{"formula": "Si: the Si(001) surface with 1 B and 1 C added, structure bf6501", "xc": "PBEsol", "energy difference ΔE with respect to the starting configuration [eV]": -1.85}